Calculated properties

crystal  case  functional  remark  result
monoclinic P21/c ZrO2 with 12.5% cation-site Ga doping and 3.12% of O sites vacant for charge compensation  -2% biaxial strain relative to the polar phase's (111) plane, lowest-energy orientation for this phase, one Zr28Ga4O62 SQS cell  DFT (PBEsol)  not checked against measurements; the monoclinic phase is strongly distorted  shortest edge length of the pseudo-cubic unit cell 5.049 angstrom; intermediate pseudocubic lattice parameter 5.135 angstrom; long-axis lattice parameter of the pseudocubic cell 5.350 angstrom
a parallel bilayer of BN in Ab Bc stacking  at -1% biaxial strain, sites lettered from the bottom, anions in capitals  HSE06 on r2SCAN+rVV10 geometries  not checked against measurements; the conduction edge is a shallow state that may depend on the vacuum's width  Γ-point CB edge position vs. top vacuum level -0.751 eV; contribution of layer 1 from the bottom to the conduction band minimum 43 %; contribution of layer 2 from the bottom to the conduction band minimum 57 %